DFT results

Task: estimate the r2SCAN+rVV10//rev-vdW-DF2 result for the reaction Al(CH3CH(CH2)CH3)I2* → AlI2* + CH3CH(CH2)CH3* on Al-terminated θ-CuAl2(001) (remark: the same calculation in rev-vdW-DF2 missed its lab check).
Answer: reaction barrier measured from the adsorbed reactant 0.71 eV and transition-state level on the energy profile, with the gas-phase reactant as zero -1.36 eV

Q: What does harmonic transition-state theory on r2SCAN+rVV10//rev-vdW-DF2 give for the surface reaction Co(cyclo[CCHCHCHCH])_ads → Co_ads + cyclo[CCHCHCHCH]_ads on Co(0001) (remark: the same calculation in rev-vdW-DF2 missed its lab check on barriers; the saddle has no imaginary mode on a rigid slab; its magnetic state may differ from rev-vdW-DF2's)?
A: The 200 °C forward rate constant, log10(k/s⁻¹) is 5.5, the 300 °C forward rate constant, log10(k/s⁻¹) is 6.8, the 400 °C forward rate constant, log10(k/s⁻¹) is 7.7 and the log10 of the reverse rate constant in s⁻¹ at 300 °C, per site at unit coverages is 11.9.

Task: estimate the PW6B95-D3(BJ)//ωB97X-D3(BJ) result for the homogeneous gas reaction in which SiH<sub>2</sub>Cl<sub>2</sub> and AlI<sub>3</sub> swap ligands to yield SiHCl<sub>2</sub>I and AlHI<sub>2</sub> (remark: not checked against measurements).
Answer: ΔH<sub>rxn</sub> at 298 K 64.6 kJ/mol

Q: What does DD-PBE0 on HSE06 geometries give for an aluminum dopant on a silicon site neighboring a carbon interstitial in 4H-SiC (P6<sub>3</sub>mc, #186) (4H polytype, charge 0, spin 1/2, on the quasi-cubic site of Si, about Cs symmetry, nucleus: Si with 4 C at 1.80 to 1.86 Å, 1.8 Å from the atom with the most spin, mean of 2 alike)?
A: The integrated spin magnetization in the atom's Voronoi volume is 0.052 electrons.

Task: estimate the transition-state theory on r2SCAN+rVV10 result for the reaction O-H* + Si(nPr)Cl3 → O-Si(nPr)Cl2* + HCl (Si(nPr)Cl3 = trichloro(propyl)silane) on a-SiO<sub>2</sub> with a surface OH coverage of 4.1 per nm² (1.45 nm² supercell, gas pressure 10 Pa) (remark: this method missed its lab check on sticking probabilities; one patch of a glass that a learned potential made; the slab has a lower form).
Answer: common logarithm of the net per-site reaction rate in s⁻¹ at 150 °C, competition from other reactions ignored -8.7, common logarithm of the net per-site reaction rate in s⁻¹ at 250 °C, competition from other reactions ignored -7.5, common logarithm of the net per-site reaction rate in s⁻¹ at 350 °C, competition from other reactions ignored -6.6 and common logarithm of the net per-site reaction rate in s⁻¹ at 450 °C, competition from other reactions ignored -6.0

Task: estimate the r2SCAN+rVV10 with HSE06 band edges result for a fluorine dopant on a selenium site in 2H-MoSe<sub>2</sub> (remark: this method missed its lab check).
Answer: charge-state transition level (0/1+) referenced to the VBM 0.79 eV and charge-state transition level (0/1+) under the CBM 0.61 eV

Task: estimate the r2SCAN+rVV10 on rescaled rev-vdW-DF2 geometries result for the Al<sub>3</sub>Sc(111) slab with one H atom substituted at the Al site 4.9 Å below its Al/Sc-terminated surface (H sits at the side of the vacancy, whose formation is included) (remark: the same calculation in rev-vdW-DF2 missed its lab check on pure metals).
Answer: substitution energy (H taken from gaseous ½ H2, Al returned to solid Al) 1.68 eV

Q: What does optB88-vdW//rev-vdW-DF2 give for the loss of one H atom from adsorbed RhH(CO) to the Rh(111) surface, leaving Rh(CO)* and H* (remark: this method puts whole depositions too far uphill)?
A: The reaction energy at infinite separation of the adsorbed species is -0.02 eV.

Task: estimate the r²SCAN result for P on Mo's site in Mo3Si (Pm-3n).
Answer: relaxation volume in a 216-site supercell -0.3 Å3, d<sub>min</sub>(defect–Mo) 2.35 angstrom, off-center displacement of the P defect atom 0.57 angstrom and Bader charge of the P defect atom -0.92 e

Q: What does vdW-DF2 give for HfCp(NMe2)3 adsorbed on TiN(111), with a full layer of O in the places of the next N (adsorbed as the whole molecule, 0.68 per square nanometre) (remark: an idealized termination; a bond of the surface opens)?
A: The d<sub>min</sub>(N_ads-Ti_surf) is 2.10 angstrom.

Task: estimate the HSE06+rVV10 on r2SCAN+rVV10 geometries result for one Mg atom on free-standing monolayer h-BN with a four-atom hole (one N and its three neighbours) whose 6 rim atoms are replaced by O (remark: the same calculation in r2SCAN+rVV10 missed its lab check; the saddle is unconfirmed).
Answer: E<sub>TS</sub> (through-sheet penetration, free atom = 0) 0.79 eV and energy at the top of the pass-through path measured from the adatom state on the pristine monolayer 0.95 eV

Task: estimate the r2SCAN+rVV10 result for tetragonal (P42/nmc) ZrO2 with Ti on 12.5% of the cation sites (clamped to the polar phase's (001) plane at +2% biaxial strain, in its own lowest orientation, one quasi-random Zr28Ti4O64 cell) (remark: the tetragonal cell is distorted, and is tetragonal only on average).
Answer: crystal density 5.679 g/cc and effective IR-active phonon frequency 241 cm⁻¹

Q: What does HSE06 on r2SCAN+rVV10 geometries give for a vacancy on the O sublattice at the 180° ferroelectric domain wall on (010) in polar orthorhombic (Pca2₁) HfO<sub>2</sub> (locally Pbca, tetragonal mode reversed, no shift of the polar layers, q = +2, 4-coordinate O site, defect at (0.25, 0.25, 0.25) in the nonpolar parent cell, 53 Å² of wall per defect) (remark: not checked against measurements; uncorrected for its images' field, which can attract the wall)?
A: The abs(ΔE) between the two domains is 0.000 eV.

Task: estimate the r2SCAN+rVV10 result for antipolar Pbca Hf<sub>0.5</sub>Zr<sub>0.5</sub>O<sub>2</sub> co-doped with 6.25% Al and 6.25% Ga on the cation sublattice and charge-compensated by 3.12% vacancies on the O sublattice (zero pressure, one Hf<sub>14</sub>Zr<sub>14</sub>Al<sub>2</sub>Ga<sub>2</sub>O<sub>62</sub> SQS) (remark: not checked against measurements; the polar phase is strongly distorted).
Answer: ΔE vs. Pca2_1 14.5 meV per formula unit

Q: What does r²SCAN give for a Zn atom (with a share of the trapped electrons; neighbours O at 1.97, 1.97 and 2.03 Å; nearest metal In at 2.56 Å; 4.59 Å from the defect) at interstitial H (charge -1; as a hydroxyl; nearest metals Zn at 2.7 Å, In at 2.8 Å, In at 2.8 Å, In at 2.8 Å and Zn at 2.9 Å) in a-InGaZnO (In:Ga:Zn = 5:1:3) (remark: such values missed their lab check; a learned potential made the glass; it may ionize in a larger cell; metals trap two of the electrons, and in HSE06 such forms are almost never as stable as charge +1; includes a lasting rearrangement of the glass)?
A: The ⁶⁷Zn quadrupolar coupling constant C_Q is 17.7 MHz and the η<sub>Q</sub> is 0.12.

Q: What does HSE06 on r2SCAN geometries give for a Zn atom (bonded to 4 O at 1.95 to 2.04 Å) (the higher in coupling of 2 such) in amorphous In-Ga-Zn oxide (In:Ga:Zn = 5:1:6) (defect-free, quenched sample 4) (remark: such values missed their lab check; a learned potential made the glass)?
A: The ⁶⁷Zn quadrupolar coupling constant C_Q is 18.9 MHz.

Q: What does r²SCAN give for an O atom (bonded to 1 In, 1 Ga and 2 Zn; 2.97 Å from the defect) at an O vacancy (charge 0; the missing O was bonded to 3 In and 1 Zn; nearest metals In at 1.7 Å, Zn at 2.0 Å, In at 2.5 Å, In at 2.9 Å and In at 2.9 Å) in amorphous InGaZnO4 of low density (5.53 g/cm³) (remark: such values missed their lab check; a learned potential made the glass)?
A: The ¹⁷O quadrupole coupling constant (C_Q) is -3.33 MHz and the η<sub>Q</sub> is 0.33.

Task: estimate the rev-vdW-DF2//r2SCAN+rVV10 result for the etch step *ReO + *O → ReO2(g) (the Re is an adatom, and takes O from the terrace) on Re(0001) with a terrace O coverage of 1.0 nm⁻² (simulation cell with a 1.05 nm² cross-section parallel to the surface) (remark: not checked against measurements).
Answer: activation energy barrier 0.62 eV and reverse activation energy from the adsorbed products 0.31 eV

Q: What does ωB97M-V//ωB97X-D3(BJ) give for gaseous RhI(CO)2 (name: dicarbonyliodorhodium) (remark: not checked against measurements)?
A: The ionisation energy (vertical) is 8.76 eV, the adiabatic ionisation potential (AIP) is 8.74 eV and the AEA is 2.36 eV.

Task: estimate the r²SCAN result for an O dangling bond (backed by one Si) near the interface of SiO2 on Si0.75Ge0.25(110) strained to Si (5.8 Å into the amorphous SiO2 from interface 1, Fermi level at the VBM of Si0.75Ge0.25, against H2 molecules) (remark: one site in one model; not checked against measurements).
Answer: formation energy relative to the H-passivated site (q = -1) 2.16 eV

Task: estimate the r2SCAN-D4//ωB97X-D3(BJ) result for the gas-phase dissociative electron attachment e⁻ + Nb(NtBu)F → Nb(NtBu)⁻ + F (remark: not checked against measurements).
Answer: reaction threshold energy from thermochemistry at 0 K 5.30 eV

Task: estimate the r2SCAN-D4/SMD//B3LYP-D4 result for OH⁻ attack on SiH<sub>3</sub>-Cl in water leading to Si–Cl cleavage (adduct-free direct pathway, 1 M etchant, 3 added explicit waters) (remark: this method missed its lab check; the change with temperature is unreliable; rough, as its top isn't a saddle).
Answer: log10 of the Eyring rate constant per bond (s⁻¹) at 80 °C and 1 M etchant 7.0

Task: estimate the transition-state theory on optB88-vdW//r2SCAN+rVV10 result for MoO2Cl2 adsorbed on a full inhibitor layer of (dimethylamino)trimethylsilane (bound by SiMe3(NMe2) + H* → SiC3H9* + C2H7N; 2.7 per nm²) on a-WO<sub>3</sub> with 4.1 OH/nm² (W native oxide model) (cell footprint 1.46 nm²) (remark: not checked against measurements; one patch of a glass that a learned potential made; with estimated vibrations).
Answer: lg(k<sub>des</sub>/s⁻¹), molecular desorption, T = 250 °C 12.7

Q: What does r2SCAN+rVV10 give for the reaction Si-O + HCl → Si-Cl + H-O of one molecule with one Si-O bond in Si<sub>30</sub>C<sub>10</sub>O<sub>55</sub>H<sub>30</sub> model of organosilicate glass (SiCOH) with a methyl-to-silicon ratio of 1:3 (initial state with the molecule adjacent, one site selected for a low TS, site geometry: d(Si–O) = 1.65 Å, ∠Si–O–Si = 122°, neighbors: 3 O + 1 C (attacked Si), 2 Si (leaving O)) (remark: the glass is a bond-switching model)?
A: The Bader atomic charge Q of the attacked silicon centre is 3.15 e, the Bader charge on the leaving O atom is -1.62 e, the Bader charge of the molecule-derived Cl is -0.36 e and the partial charge (Bader) on the transferred H is 0.34 e.

Task: estimate the GGA-PBEsol result for ScNiP (Pnma, #62) (r²SCAN geometry, b < a < c setting) (remark: its Fermi surface is small, so slight doping could change this greatly).
Answer: a-axis ρ₀λ figure of merit in the constant-mean-free-path approximation 318 ×10⁻¹⁶ Ω m², (ρ₀λ)_b, constant mean free path 132 ×10⁻¹⁶ Ω m², (ρ₀λ)_c, constant mean free path 254 ×10⁻¹⁶ Ω m² and constant-mean-free-path ρλ (harmonic mean over the three principal axes) 205 ×10⁻¹⁶ Ω m²

Q: What does r2SCAN+rVV10 give for a freestanding ZrO<sub>2</sub> membrane with (110) faces and 8 cation layers, derived from the polar oIII polymorph (Pca2_1) (polar axis: c, surface substitution: one O by 2 F, substitutions per face: 2, cell area: 37 Å²) (remark: not checked against measurements)?
A: The mean interplanar spacing of cation planes 1 and 2 over both film surfaces, indexed from each surface inwards is 1.664 angstrom, the mean interplanar spacing of cation planes 2 and 3 over both film surfaces, indexed from each surface inwards is 2.019 angstrom, the mean interplanar spacing of cation planes 3 and 4 over both film surfaces, indexed from each surface inwards is 1.643 angstrom and the mean interplanar spacing of cation planes 4 and 5 over both film surfaces, indexed from each surface inwards is 2.028 angstrom.

Task: estimate the transition-state theory on ωB97M-V//r2SCAN+rVV10 result for the reaction SiH3Me → SiH2Me* + H* (SiH3Me = methylsilane) on Si<sub>0.5</sub>Ge<sub>0.5</sub>(100)-(2×1) slab with one Cl adsorbed on each atom of the surface dimers (1.22 nm² supercell, gas pressure 10 Pa) (remark: r2SCAN+rVV10 missed its lab check on sticking probabilities; one random arrangement of the alloy; with estimated vibrations).
Answer: log10 of the rate constant from the adsorbed state in s⁻¹ at 250 °C -8.2

Task: estimate the optB86b-vdW result for a bilayer of MoSSe (S-Mo-Se from the bottom) in AbA BaB stacking (sites labeled bottom to top, uppercase for anions and lowercase for cations) (remark: not checked against measurements; sensitive to the choice of valence shells).
Answer: vertical distance between the nearest atomic planes of adjacent layers 3.114 angstrom

Task: estimate the RPBE ΔSCF on r2SCAN+rVV10 geometries result for a C atom (in C6H5CoO; bonded to H, 2 C and Co; one of 5 alike) of reacted CoCp(CO)2 (split into C6H5CoO (on Ru) and CO (on Ru)) on clean Ru(0001) (surface coverage 0.99 nm⁻²) (remark: not checked against measurements; other products may be lower).
Answer: core-level C 1s binding-energy shift (relative to C bonded to H, 2 C and Co in gaseous CoCp(CO)2, after adding the adsorbate-free surface's work function) -1.84 eV

Task: estimate the LAK on r2SCAN geometries result for a Ga atom (bonded to 4 O; 3.93 Å from the defect) at interstitial H (charge +1; as a hydroxyl; nearest metals Ga at 2.5 Å, Zn at 2.6 Å, In at 2.8 Å, In at 2.8 Å and In at 3.0 Å) in amorphous In-Ga-Zn oxide (In:Ga:Zn = 2:2:1) (remark: such values missed their lab check; a learned potential made the glass).
Answer: gallium-71 quadrupolar coupling C_Q -14.7 MHz

Q: What does ωB97M-V//ωB97X-D3(BJ) give for the gas-phase dissociation HfCp2(OH)2⁻ → HfCp2(OH)⁻ + OH (remark: not checked against measurements; more diffuse functions might bind the anion more; the ion is at best metastable)?
A: The dissociation energy at 0 K is 4.39 eV.

Q: What does B2GP-PLYP-D3(BJ)//ωB97X-D3(BJ) give for the Mo(CO)2(PH3) + CO dissociation channel of the isolated Mo(CO)3(PH3) molecule (remark: not checked against measurements)?
A: The bond cleavage energy at 0 K is 2.01 eV.